Formula & Symmetry & System & Theory & Remark & Result \\
\hline
TaS$_2$(0001)/CaWO$_4$(101) interface & - & - & r2SCAN+rVV10 & - & minimum atom–atom distance between film and substrate 2.85 Å; interface dipole potential 0.117 eV \\
NaCl(001)–Sb(0001) interface & - & - & r2SCAN+rVV10 & - & film–substrate separation 3.42 Å \\
ZrN(110)–Pb(111) interface & - & - & r2SCAN+rVV10 & - & interfacial work of separation 1.80 J m⁻²; adhesion work (no more than twice the surface energy of the metal) 0.931 J m⁻²; Young's contact angle 0 °; film–substrate separation 2.55 Å \\
Cmcm CaPtO3(110) on I-42d SiO2(110), fit 2 & - & - & r2SCAN+rVV10 & - & minimum atom–atom distance between film and substrate 1.64 Å; interface dipole potential -3.68 eV \\
Pd(100)/Cu$_2$CdSiTe$_4$(001) interface & - & - & r2SCAN+rVV10 & this method failed a lab check: work of separation & interfacial work of separation 2.26 J m⁻² \\
MnAs(10$\bar{1}$1)/BaPdS$_2$(110) interface & - & - & r2SCAN+rVV10 & this method failed a lab check: work of separation & interfacial work of separation 1.26 J m⁻² \\
R-3m Sb2Te3(0001) on Pnma GeS(100) & - & - & r2SCAN+rVV10 & - & interfacial work of separation 0.327 J m⁻²; minimum atom–atom distance between film and substrate 3.63 Å; interface dipole potential -0.0257 eV \\
R3m InSe(0001) on P-3m1 Rb2PtC2(11-20) & - & - & r2SCAN+rVV10 with HSE06 band edges & - & VBO (InSe relative to Rb$_2$PtC$_2$) -1.29 eV; CBO (InSe relative to Rb$_2$PtC$_2$) -1.65 eV \\
Fm-3m Cu(110) on Cc Cu2GeS3(010) & - & - & r2SCAN+rVV10 & - & minimum atom–atom distance between film and substrate 2.23 Å; interface dipole potential -0.650 eV \\
VB$_2$(10$\bar{1}$1)/Ni$_2$Si(101) interface & - & - & r2SCAN+rVV10 & - & interfacial work of separation 3.47 J m⁻²; minimum atom–atom distance between film and substrate 1.99 Å; Φ(VB$_2$) − Φ(Ni$_2$Si) -0.248 eV \\
a-HfO$_2$/Sr$_3$Ta interface & - & - & r2SCAN with HSE06 band edges & a learned potential made the glass; doubtful & Schottky barrier height for holes 4.57 eV \\
Co$_4$GaMn$_3$ & I4/mmm & - & r²SCAN & - & total magnetic moment per atom 1.5 Bohr magnetons per atom \\
Cu$_2$SnTe$_3$(101)/Al(111) interface & - & - & r2SCAN+rVV10 & - & interfacial work of separation 1.12 J m⁻²; minimum atom–atom distance between film and substrate 2.54 Å; Φ(Cu$_2$SnTe$_3$) − Φ(Al) 0.311 eV \\
Ge$_2$LaMg$_6$ & P4/mmm & - & r²SCAN & - & ρ 3.54 g cm⁻³; signed distance to the hull of all other phases (positive above) 32 meV per atom; cohesive energy 2.78 eV per atom; total density of states (TDOS) at E$_F$ 0.28 per eV per atom \\
monolayer MoSSe (Se side down) on Ru(11-20) & - & - & r2SCAN+rVV10 & - & work of separation without relaxation 1.70 J m⁻²; vertical separation d$_z$ at the interface 2.17 Å; work function Φ of the contact 4.44 eV; ΔE$_{vac}$ on adding the sheet 0.881 eV \\
monoclinic gallium(III) oxide & - & - & HSE06 with spin-orbit coupling where it matters, at 300 K & - & electron density-of-states effective mass (HSE06) 0.27 mₑ \\
AlB$_2$(10$\bar{1}$2)/Sr$_3$P$_4$(010) interface & - & - & r2SCAN+rVV10 & this method failed a lab check: work of separation & interfacial work of separation 1.14 J m⁻² \\
Fm-3m NdN(100) on I-42d CuGaS2(110) & - & - & r2SCAN+rVV10 with HSE06 band edges & 4f levels left out & VBO (NdN relative to CuGaS$_2$) -0.0898 eV; CBO (NdN relative to CuGaS$_2$) -1.78 eV \\
scandium disilicate (Sc$_2$Si$_2$O$_7$) & P2$_1$/c & (010) slab & r²SCAN & - & ionization potential (semilocal DFT) 8.04 eV; electron affinity at the semilocal level 2.82 eV \\
Pm-3m BaZrO3(110) on P-3m1 CaMg2Sb2(0001) & - & - & r2SCAN+rVV10 & - & interfacial work of separation 0.994 J m⁻²; minimum atom–atom distance between film and substrate 1.94 Å; interface dipole potential -0.460 eV \\
a-SiO$_2$/Os$_3$Au interface & - & - & r2SCAN with HSE06 band edges & a learned potential made the glass; doubtful & Schottky barrier height for holes 4.70 eV \\
R-3m KLaO2(10-14) on F-43m AlP(110) & - & - & r2SCAN+rVV10 & - & interfacial work of separation 0.969 J m⁻²; minimum atom–atom distance between film and substrate 1.78 Å; interface dipole potential -3.21 eV \\
Ti(10$\bar{1}$0)/Sr$_4$P$_2$O(101) interface & - & - & r2SCAN+rVV10 & - & minimum atom–atom distance between film and substrate 2.46 Å; interface dipole potential 2.71 eV \\
GaP$_{0.3125}$As$_{0.6875}$/MgS heterojunction (substrate: GaAs(110)) & - & - & HSE06 + spin-orbit coupling & this method failed a lab check: barrier for electrons & CBO (MgS relative to GaP0.3125As0.6875) 0.451 eV \\